Computed values

formula & space group & system & functional & energy of formation [eV] \\
\hline
Zr8CO3 & No. 12 & neutral missing Zr atom (site 1 of 3), relative to the pure elements, supercell of 36 atoms & r²SCAN & 3.5 \\
Mg2Cd3ZnTe6 & Cm & neutral Zn-on-Mg antisite (site 2 of 2), 36-atom cell, from the pure elements & r2SCAN+D3(BJ)-ATM & 1.1 \\